Simulation summary

With vdW-DF-C09, we obtain for H6Mg2Sr (P-31m) (-2.25% biaxial strain in the (11-20) plane) an average volume per atom of 12.5 A^3/atom.

Calculations on ordered Hg0.2Cd0.8Se (R3m) with DFT (r2SCAN) yield a direction-averaged hole mass mh (harmonic mean) of 0.166 mₑ.

With hybrid DFT (HSE06), we obtain for Al5As3InP3 (P3m1) a calculated energy gap of 1.29 eV.

With optB86b-vdW, we obtain for MoVTe4 (P-6m2) a net magnetic moment μ of 0.15 μ_B/atom.

Calculations on BrK3O4 (I4/mmm) with DFT-PBEsol yield a minimum optical phonon frequency ω_min at the Γ point (imaginary modes negative) of 20.26 cm⁻¹.

With TASK, we obtain for SrPt5 (P6/mmm) (-1.2% biaxial strain in the (10-10) plane) a calculated energy gap of 0.00 eV.

Calculations on Ca2GaPt2 (Immm) with HSE12 yield a minimum optical phonon frequency ω_min at the Γ point (imaginary modes negative) of 97.33 cm⁻¹.

Calculations on BSb2Ti6 (P-62m) with hybrid DFT (HSE06) yield an elastic modulus C33 of 220.2 GPa, an elastic modulus C44 of 99.44 GPa, a VRH Poisson's ratio of 0.233, an isotropic aggregate VP of 6.535 km s⁻¹, a polycrystalline transverse sound velocity of 3.855 km s⁻¹ and a ΘD (elastic) of 500.2 K.

Calculations on InSc2Zr (P4/mmm) with DFT (r2SCAN) yield an average volume per atom of 23.1 A^3/atom.

Calculations on ordered In0.8Ga0.2Sb (I-4) with BEEF-vdW yield an average volume per atom of 36.0 A^3/atom.

Calculations on Nb4Pd (C2/m) with LDA (VWN) yield a density of states N(E) averaged over approximately EF ± 0.2 eV of 0.898 states/eV per atom.

With DFT (r2SCAN), we obtain for In6S2Se2Te5 (C2/m) (on the lattice of Sb6S2Se2Te5) a density of states N(E) averaged over approximately EF ± 0.4 eV of 0.223 states/eV per atom.